First-principles data

At the HSE06+SOC level, hole carriers in Cs2O3Te in #150 shows a 300 K Seebeck coefficient when doped to 1e+18 carriers per cubic centimeter of 713 μV K⁻¹, a 300 K Seebeck coefficient when doped to 1e+19 carriers per cubic centimeter of 515 μV K⁻¹, a 300 K Seebeck coefficient when doped to 1e+20 carriers per cubic centimeter of 318 μV K⁻¹ and a 300 K Seebeck coefficient when doped to 1e+21 carriers per cubic centimeter of 132 μV K⁻¹.